Calculated properties

Compound & Space group & Theory & Result \\
\hline
Fe$_{5}$Ir$_{3}$ & P4/mmm, No. 123 & r2SCAN & density 13.48 g cm⁻³; decomposition energy (negative if stable) 18 meV atom⁻¹; cohesive energy E$_{c}$ 5.75 eV per atom; D(E$_{F}$) 0.30 per eV per atom \\
Ti$_{3}$GeO$_{8}$ & C222, No. 21 & r2SCAN & density 4.26 g cm⁻³; decomposition energy (negative if stable) 30 meV atom⁻¹; cohesive energy E$_{c}$ 6.31 eV per atom \\
Ag$_{2}$PtF$_{6}$ & P$\bar{3}$1m, No. 162 & r2SCAN & density 6.58 g cm⁻³; decomposition energy (negative if stable) -62 meV atom⁻¹; cohesive energy E$_{c}$ 3.31 eV per atom \\
Ga$_4$Mg$_2$Sm & No. 71 & r2SCAN & density 5.46 g cm⁻³; decomposition energy (negative if stable) 4 meV atom⁻¹; D(E$_{F}$) 0.33 per eV per atom \\